| compound | space group | case | functional | result |
|---|---|---|---|---|
| Ti3S3Se2Te | Cm | - | HSE06+D3(BJ) | calculated E$_{gap}$ 0.00 eV |
| Cu2CdSnSeSTe2 | Cm | - | r2SCAN meta-GGA | calculated E$_{gap}$ 0.00 eV |
| trigonal InGa$_3$Te$_3$Se | P3m1, #156 | biaxially strained by +1.5% in the (0001) plane | HSE06+D3 | cell volume per atom 31.3 Å3/atom |
| tetragonal Al$_3$P$_2$Sb | I$\bar{4}$m2, #119 | - | HSEsol | calculated smallest valence-to-conduction band gap at the same k-point 1.815 eV |
| Ti$_3$ZnC$_2$ MAX phase | - | - | r2SCAN meta-GGA | cell volume per atom 12.5 Å3/atom |
| tetragonal RuPdNi$_2$Si$_8$ | P4/mmm, #123 | - | PET-OMat-S (machine-learned potential) | elastic modulus C$_{44}$ 37.86 GPa; Poisson's ratio ν$_H$ in the Hill approximation 0.405; longitudinal sound speed in the polycrystalline material 5.962 km s⁻¹; S-wave velocity of the polycrystalline material 2.386 km s⁻¹; θ$_D$^el 330.7 K |
| monoclinic Li$_2$LuBiTe$_4$ | P2/m, #10 | - | HSE06 hybrid DFT | mass density 6.581 g/cm³; average nearest-neighbor distance 3.036 angstrom; lattice constant a 7.476 angstrom; b lattice parameter 4.323 angstrom; c 7.528 angstrom; β (conventional cell) 109.6 ° |
| rhombohedral NbW$_2$C$_2$ | R$\bar{3}$m, #166 | - | HSE06 hybrid DFT | elastic modulus C$_{33}$ 576.3 GPa; elastic modulus C$_{44}$ 126.9 GPa; Poisson's ratio ν$_H$ in the Hill approximation 0.293; longitudinal sound speed in the polycrystalline material 6.409 km s⁻¹; S-wave velocity of the polycrystalline material 3.467 km s⁻¹; θ$_D$^el 506.1 K |
| BaCu2O2 | I41/amd | - | HSE06 hybrid DFT | calculated smallest valence-to-conduction band gap at the same k-point 2.578 eV |
| orthorhombic Ga$_4$PAsSb$_2$ | Amm2, #38 | - | HSE06 hybrid DFT | calculated smallest valence-to-conduction band gap at the same k-point 0.733 eV |
| tetragonal MgS (magnesium sulphide) | P4$_2$/mnm, #136 | - | DFT (PBEsol) | calculated E$_{gap}$ 3.29 eV |
| cubic HfFeIrIn | F$\bar{4}$3m, #216 | - | PBEsol+DMFT | max. long-lived d moment (PM state) 0.453 μ_B; max. instantaneous d moment 1.776 μ_B; quasiparticle mass renormalization 1.695 |
| TiIrGe | F-43m | - | PBEsol+SOC | heat of formation -0.64 eV atom⁻¹ |
| 3R-TaSe2 | R3m | +3% shear strain between [1-100] and [11-20] | rev-vdW-DF2 | density of states within about 0.2 eV of the Fermi energy 0.812 states/eV per atom; Fermi-surface average of v$_F$ 2.592 10⁵ m/s; E(ε) − E(0) 3.442 meV per atom; shear component of the stress tensor 1.606 GPa |
| trigonal InAl$_2$As$_2$Sb | P3m1, #156 | - | DFT (PBEsol) | cell volume per atom 26.6 Å3/atom |
| monoclinic RbVBr$_6$ | C2/m, #12 | - | HSE06 hybrid DFT | heat of formation -1.04 eV atom⁻¹ |